Calculated properties

At the LDA level, ZrSn3Se8 (No. 164) shows a softest optical mode frequency at q = 0 (negative if unstable) of 27.31 1/cm.
At the HISS level, Fe3As2O8 (No. 2) (-1% equibiaxial strain in (001)) shows a maximum local spin moment of 3.553 μ_B.
At the SCAN+rVV10 level, Sr2Sc2O5 (P4/mmm) (-1% uniaxial strain along [100]) shows a me* of 0.75 m_e.
According to HSE06, KNaBeGeCl6 (R3) (+1% biaxial strain in the (0001) plane) has a calculated direct band gap of 5.360 eV, a strain energy Es of 0.254 meV per atom and an average in-plane stress (tensile positive) of 0.171 GPa.
According to HSE06+D3, ZrSn2S4Se2 (Cm) has a me* of 0.68 m_e.
At the PBEsol level, TiNbCo4 (No. 216) shows a calculated bandgap energy of 0.00 eV.
At the HSE06 level, Li2Ba2AsBi (No. 38) shows a ΔHf of -1.05 eV/atom.
According to rev-vdW-DF2, VSe2 (No. 186) has an average volume per atom of 19.7 Å^3/atom.
According to PBEsol, Ag2UF8 (I4/mmm) (remark: without LO-TO splitting) has a highest optical phonon frequency at Γ of 520 1/cm.
At the LDA level, Pb2AlNbO6 (No. 225) (ε_[110] = +2.4%, uniaxial) shows a calculated bandgap energy of 2.31 eV.
According to rev-vdW-DF2, ordered GaTe0.25S0.75 (No. 1) has a lattice parameter a of 3.751 angstrom, a lattice parameter b of 6.449 angstrom, a unit cell dimension c of 8.326 angstrom, a theoretical density of 4.290 g/cm^3 and an average distance from each atom to its closest neighbor of 2.401 angstrom.
According to PET-MAD-S 1.6 (machine-learned potential), Mg2Al6N (No. 225) (remark: doubtful: the cell is unstable against strain in DFT) has a B0 of 65 GPa.
At the r²SCAN level, Ti2Ag (No. 139) shows an average volume per atom of 17.1 Å^3/atom.
At the optB88-vdW level, RuInF6 (No. 166) (remark: not the ground state) shows a maximum local spin moment of 2.003 μ_B.
At the HSE06 level, MgScNO (No. 57) (at p = 3 GPa) shows a distance from N to its farthest first-shell neighbor of 2.184 angstrom and a (V − V0)/V0 of -1.905 %.
According to TPSS, Ag3In4Sn (No. 99) (fixed Ni3In4Sn cell) has a calculated bandgap energy of 0.00 eV.